Calculated properties

crystal, system, functional, remark, "core-level N 1s binding energy (from the Fermi level, calibrated to one measured line) [eV]"
clean NiAl(110), "N atom (bonded to 2 H and C, and to Al of the surface) of intact adsorbed tBuNH2, coverage 1.08 per nm²", RPBE ΔSCF on r²SCAN+rVV10 geometries, "its lab check passed, but had no case like this", 399.87